Calculated properties

trigonal AlTaTi₂C₂ (space group P3̄m1, No. 164); DFT-PBEsol; N(E) within ~0.4 eV of EF 0.338 states/eV per atom; Voigt–Reuss–Hill shear modulus 141.5 GPa; polycrystalline Young's modulus (Hill) 339.1 GPa; single-crystal elastic constant C11 381.9 GPa; single-crystal elastic constant C12 86.52 GPa; single-crystal elastic constant C13 104.8 GPa